NbMoN2 (space group P-6m2), (11-20) surface, 5.8 Å film by r²SCAN -> computed band-gap energy 0.00 eV
InGaAl2Sb4 (11-20) (space group No. 160), 4.4-Å-thick slab by GGA-PBEsol -> computed band-gap energy 1.20 eV